Computed values

At the DFT-r2SCAN level, a neutral In-on-Cu antisite defect (InCu) in Cu$_{4}$InSb [F-43m, #216] (24-atom supercell, elemental reference states) (remark: doubtful) shows a formation energy of 0.3 eV.
At the HISS level, the (101) Y$_{5}$Ag surface [P4/mmm, #123] (thickness t = 13.6 Å) shows a calculated band gap of 0.0 eV.